crystal & space group & theory & density of states N(E) averaged over approximately E_F ± 0.4 eV [states/eV per atom] & ΔH_mix relative to Ti₃VC₂N₂ (R3̄m) and Zr₃VC₂N₂ (R3̄m) [meV atom⁻¹] \\
\hline
Zr5TiV2C4N4 & P2/m & PBE & 0.393 & 23.90 \\